DFT results

r2SCAN run on GaAs (space group F-43m), interstitial F at the Ga core of the perfect 60° dislocation, Burgers vector 1/2⟨110⟩, line along ⟨110⟩, glide plane (111), core structure: glide set, with a 5/7 ring and a single period, one defect per 16.0 Å of line (remark: not checked against measurements; includes the potential of a charged line, which depends on the cell) finished: 0/-1 charge-state transition energy at the dislocation core, referenced to the bulk valence band edge = 0.27 eV
r2SCAN run on silicon (space group No. 227), interstitial V in the core of the full 60° dislocation, Burgers vector 1/2⟨110⟩, line along ⟨110⟩, glide plane (111), core structure: glide set, with a 5/7 ring and its core atoms paired along the line, one defect per 15.4 Å of line (remark: not checked against measurements) finished: +2/+1 charge-state transition energy in the bulk crystal, away from the dislocation, referenced to the bulk valence band edge = 0.21 eV, +1/0 charge-state transition energy in the bulk crystal, away from the dislocation, referenced to the bulk valence band edge = 0.57 eV
r2SCAN run on InP (space group F-43m), Fe on In's site at the P core of the 30° Shockley partial, Burgers vector 1/6⟨112⟩, line along ⟨110⟩, glide plane (111), core structure: glide set, with its core atoms paired along the line, one defect per 16.7 Å of line (remark: not checked against measurements; includes the potential of a charged line, which depends on the cell) finished: 0/-1 charge-state transition energy at the dislocation core, referenced to the bulk valence band edge = 0.57 eV